First-principles data

According to hybrid DFT (HSE06), 2H-SiC (space group P63mc) (-0.5% uniaxial strain along [11-20]) has a calculated VBM–CBM gap of 3.1 eV. Measurements on unstrained SiC (2H, P63mc) find a band gap of 3.3 eV (indirect).

At the WC level, Ca3AsIBr2 (space group P4/mmm) shows a hole effective mass (harmonic mean over directions) of 0.335 m0.

At the PET-OMAD-S+D3(BJ) (machine-learned potential) level, BBr3 (space group P63/m) (at 3 GPa) shows a wavenumber of the lowest-lying optical phonon at the Brillouin zone centre (negative if imaginary) of 46.45 cm^-1.

At the DFT-PBEsol level, CoNi2Al3 (space group P-3m1) shows a volume per atom of 12 Å³ per atom.

At the hybrid DFT (HSE06) level, TiSi2-type TiGe2 (-1% uniaxial strain along [001]) (remark: without LO-TO splitting) shows a top zone-centre optical mode of 334 cm^-1.

According to revM06, Ruddlesden–Popper Sr3Ti2O7 (space group I4/mmm) (+1.6% biaxial strain in the (001) plane) has a calculated direct band gap of 5.685 eV.

According to LAK, OsBi2 (space group Pnnm) has a ΔH_f of 0.5 eV per atom.

According to HSE06+BSE, CsZnBiBr6 (space group P312) (on the lattice of CsCdBiBr6) has a binding energy of the lowest Q = 0 exciton of 1.061 eV, a lowest bright exciton energy of 3.369 eV and an index of refraction at 589 nm (excitons included) of 2.203.

At the hybrid DFT (HSE06) level, RuAsSe (space group P21/c) shows a calculated direct band gap of 1.605 eV.

According to hybrid DFT (HSE06), FrNbN2 (space group Fd-3m) has a volume per atom of 22 Å³ per atom.

At the PET-MAD-S 1.6 (machine-learned potential) level, Hf3N (space group R-3c) shows an elastic modulus C44 of 102.3 GPa, a Poisson's ratio from the Hill-averaged bulk and shear moduli of 0.228, a polycrystalline P-wave velocity of 4.499 km/s, a polycrystalline transverse sound velocity of 2.670 km/s and a Debye temperature from elastic constants of 341.4 K.

At the MACE-MPA-0 (machine-learned potential) level, Ta2Mo (space group Cmcm) shows a ΔH_f of -0.1 eV per atom.